Computed values

| Crystal | System | Functional | Remark | Average back-bond ICOHP to Pd before surface modification (bonds that stay intact, surface Pd that receives 3 added H) [eV] | ⟨ICOHP⟩ of intact Pd–Pd backbonds, after modification, surface Pd with 3 added H [eV] |
|---|---|---|---|---|---|
| initially bare Pd(111), after adsorbing 15.3 H per nm² | 0.79 nm² cell | r²SCAN+rVV10 | from a provisional projection; its electronic state is in doubt; r2SCAN+rVV10's magnetism here may be an artefact | -0.91 | -0.72 |